* α-cristobalite SiO2(101) with 4.9 single silanols per nm², band of the O-H stretch of weakly hydrogen-bonded OH bonded to Si (one mode per cell) at the reacting site after the step Mo(CO)6 → Mo(CO)5* + CO, 1.6 nm² cell: DFT (PBEsol) (remark: not checked against measurements; the product may have lower forms; rough, from few k-points) IR intensity per cell summed over both in-plane directions 130 km/mol
* amorphous InGaZnO4 (cooled at 270 K/ps), O atom (bonded to 1 In, 1 Ga and 1 Zn at 1.87 to 2.07 Å), defect-free, quenched sample 4: HSE06 on r²SCAN geometries (remark: such values missed their lab check; a learned potential made the glass) ¹⁷O quadrupole coupling constant (C_Q) 5.83 MHz